First-principles data

Within optB88-vdW, SnCs in Cmcm is found to have an E$_{f}$ of -0.29 eV/atom.
Within GGA-PBEsol, HgCd$_{2}$Ca$_{3}$ in P-3m1 is found to have an E$_{f}$ of -0.45 eV/atom.
Within r2SCAN+D3(BJ), SnCsP in P4/nmm (remark: doubtful: it includes the strain energy of another functional's geometry) is found to have an E$_{f}$ of -0.10 eV/atom.
Within SevenNet-0 (machine-learned potential), Ga3NP2 in P3m1 is found to have an E$_{f}$ of -0.22 eV/atom.
AlRu$_{2}$Ti$_{3}$ in P4/mmm was studied in r²SCAN, where its E$_{f}$ equals -0.67 eV/atom.
Within GGA-PBEsol, LaYRu4Si4 in Cmmm is found to have an E$_{f}$ of -0.91 eV/atom.
Within PET-OMat-S (machine-learned potential), RuCuNi in P3m1 is found to have an E$_{f}$ of 0.17 eV/atom.
ordered Mg$_{0.5}$Zn$_{0.5}$Se in P3m1 was studied in GGA-PBEsol, where its E$_{f}$ equals -0.92 eV/atom.
Within LDA, Cu$_{2}$SrSe$_{2}$ in I4/mmm is found to have an E$_{f}$ of -0.85 eV/atom.
Within GGA-PBEsol, WIr2Ti in P4/mmm is found to have an E$_{f}$ of -0.53 eV/atom.
Within PET-OMat-S (machine-learned potential), TaTiGe$_{2}$ in Pmmm is found to have an E$_{f}$ of -0.19 eV/atom.
Ru3Rh in P-6m2 was studied in MACE-MPA-0 (machine-learned potential), where its E$_{f}$ equals 0.01 eV/atom.
Within GGA-PBEsol, Mg$_{2}$SrSb$_{2}$ in P-3m1 is found to have an E$_{f}$ of -0.76 eV/atom.
Within GGA-PBEsol, CsCl-type ruthenium monosilicide is found to have an E$_{f}$ of -0.72 eV/atom. In the lab, RuSi (phase not stated) shows a formation enthalpy of -67 kJ/mol (298 K).
RuMoNbC in P-6m2 was studied in r2SCAN+SOC (remark: doubtful: it includes the strain energy of another functional's geometry), where its E$_{f}$ equals -0.20 eV/atom.
RhAgMg$_{2}$ in Fm-3m was studied in LDA, where its E$_{f}$ equals -0.37 eV/atom.
Al$_{2}$Ru in I4/mmm was studied in GGA-PBE (remark: doubtful: it includes the strain energy of another functional's geometry), where its E$_{f}$ equals -0.66 eV/atom.
MoWC in P3m1 was studied in LDA, where its E$_{f}$ equals -0.10 eV/atom.
BP in P63/mmc was studied in MS2, where its E$_{f}$ equals 0.89 eV/atom. Experiment gives BP (cubic, F-43m) a formation enthalpy of -27.6 kcal/mol (298 K).
Within PET-OMat-S+D3(BJ) (machine-learned potential), Cd$_{2}$BaP$_{2}$ in P-3m1 is found to have an E$_{f}$ of -0.59 eV/atom.
Cu$_{2}$AgRh in P4/mmm was studied in MACE-MPA-0 (machine-learned potential), where its E$_{f}$ equals 0.11 eV/atom.
Ti2CuIn in I4/mmm was studied in MACE-MPA-0 (machine-learned potential), where its E$_{f}$ equals -0.09 eV/atom.
Within GGA-PBEsol, Ti$_{2}$CN in P-6m2 is found to have an E$_{f}$ of -1.24 eV/atom.
RhPtAl2 in P4/mmm was studied in r²SCAN, where its E$_{f}$ equals -1.07 eV/atom.